Simulation summary

Hf6CP2 (space group P2_1/c); DFT (r2SCAN); formation enthalpy: -1.0 eV atom⁻¹